Compound  Space group  Theory  Remark  Result
cubic Ba₄AgTa₃O₁₂  Im-3m  r2SCAN  -  pressure coefficient of the band gap dE_g/dP -44.2 meV/GPa; calculated derivative of the band gap with respect to ln V 6.39 eV; modulus of hydrostatic compression 144 GPa
monoclinic Li₂CrHfS₄  P2/m  r2SCAN  -  heat of formation -1.50 eV atom⁻¹
tetragonal Li₂LaPuF₈  I-4  r2SCAN  -  electron density-of-states effective mass 34 m_0; effective density of states at the conduction band edge at 300 K 4.9e+21 cm⁻³; energy offset of the next same-spin conduction band 0.13 eV; energy of the opposite-spin conduction band minimum above the CBM 1.57 eV; hole density-of-states effective mass 35 m_0; hole effective density of states (Nv) at 300 K 5.1e+21 cm⁻³
monoclinic Ag₃MgF₇  C2/m  r²SCAN shifted to the HSE06 gap  -  index of refraction at 589 nm along a principal axis tilted 50° from a 0.00; principal index of refraction at λ = 589 nm with vibration direction 26° from c 2.05; refractive index at 589 nm for light polarized along b 2.23
cubic Ba₂NdRuO₆  Fm-3m  r2SCAN  -  average partial charge on barium by Bader partitioning 1.59 e; average partial charge on neodymium by Bader partitioning 2.14 e; average partial charge on ruthenium by Bader partitioning 2.16 e; average partial charge on oxygen by Bader partitioning -1.25 e
tetragonal zirconium germanate (ZrGeO₄)  I4₁/a  r2SCAN  -  r2SCAN band gap before spin-orbit correction 4.60 eV
tetragonal SrPd₄Au₈  I4/mmm  r2SCAN  -  calculated electronic band gap Eg with SOC included 0.00 eV
tetragonal ScZrSb₂  I4₁/amd  r²SCAN+rVV10  -  antimony 5p occupation number per atom 3.9; occupied Sb 5p band centre relative to EF -3.26 eV
orthorhombic SrPd₂Ag₁₀  Fmmm  r2SCAN  -  Vzz(Sr) -1.54 ×10²¹ V/m²; Sr quadrupolar asymmetry parameter ηQ 0.42; magnitude of the Sr quadrupole coupling constant 11.3 MHz; highest ν_NQR(Sr) 1.86 MHz; Vzz(Pd) -5.54 ×10²¹ V/m²; Pd quadrupolar asymmetry parameter ηQ 0.85
tetragonal Y₂PdCu₃Al₄  P-4m2  r2SCAN  metallic, and in good metals electrons carry most of the heat  Pugh's ductility index (B/G) 2.43; longitudinal speed of sound 5.37 km/s; speed of sound (transverse waves) 2.77 km/s; average sound speed v_avg 3.10 km/s; Debye temperature TD 356 K; minimum lattice thermal conductivity κ_min 0.90 W/m·K
tetragonal Ba₂Cu  I4/mmm  r²SCAN+rVV10  -  ρλ along the worst axis 28.7 ×10⁻¹⁶ Ω m²
Cs4CePm3S8  R-3m  r²SCAN+rVV10  4f levels left out  calculated band gap 0.54 eV